First-principles data

When perovskite BaZrO3 with 1 Sc for Zr and 1 F for O in 8 formula units (lowest arrangement found, stress-free, space group Pm, pseudocubic axes a ≤ b ≤ c, single domain at 0 K and fixed strain) is calculated with LDA (remark: the same calculation in r2SCAN+rVV10 missed its lab check; the cell is polar, so this may be a frozen ferroelectric's response), the mean static permittivity is 43.1, the static permittivity along a is 43.1, the static permittivity along b is 45.7 and the static permittivity along c is 40.5. We ran HSE06 on r2SCAN+rVV10 geometries on polar orthorhombic (Pca21) Hf0.5Zr0.5O2 with Ba on 3.12% of the cation sites and compensating vacancies on 1.56% of the O sites ((001) film at -2% biaxial strain, one quasi-random Zr16Hf15BaO63 cell, uniform polarization reversal through the tetragonal structure) (remark: not checked against measurements; the reversed state isn't stable) and found that its barrier to reach the tetragonal phase is 54.7 meV per formula unit.